{"formula": "Li3LaBi2", "sg": "#164", "case": "(0001)-plane biaxial strain: +1%", "xc": "PET-OMat-S (machine-learned potential)", "min. optical phonon freq. at Γ (imag. as negative) [cm⁻¹]": 59.33}
{"formula": "MgCdSiGeO6", "sg": "R3", "case": "+2.25% biaxial strain in the (0001) plane, other dimensions held", "xc": "PBE", "calculated E_g [eV]": 2.4}
{"formula": "ordered SnSe1.25S0.75", "sg": "#8", "xc": "PBEsol", "calculated E_g [eV]": 0.2}
{"formula": "Mg2SnGeO6", "sg": "#146", "xc": "PBEsol", "atomic volume [Å³/atom]": 10}